Task: estimate the r²SCAN result for a Zr-on-Nb substitution in Nb2Cu3Al (P63/mmc, no. 194) (1 in 12).
Answer: unit cell dimension a 4.972 angstrom, c-axis lattice parameter 7.955 angstrom, mean distance between the dopant and its 16 nearest neighbours 2.950 angstrom and volume change per atom 0.932 %

Task: estimate the r²SCAN result for NbPd2 (Immm).
Answer: unit cell dimension a 2.828 angstrom, lattice parameter b 3.926 angstrom and c-axis lattice parameter 8.417 angstrom

Task: estimate the r²SCAN result for Ge substituting for Si (site 1 of 2) in Ba2NiSi3 (P-62m) (1 in 18).
Answer: unit cell dimension a 11.43 angstrom, c-axis lattice parameter 3.895 angstrom, mean distance between the dopant and its 4 nearest neighbours 2.493 angstrom and volume change per atom 0.176 %

Q: What does r2SCAN+D3(BJ) give for a Be-on-Sb substitution (site 1 of 3) in δ-Sb2Te (1 in 24)?
A: The unit cell dimension a is 4.259 angstrom, the c-axis lattice parameter is 17.97 angstrom, the mean distance between the dopant and its 3 nearest neighbours is 2.451 angstrom and the volume change per atom is -1.093 %.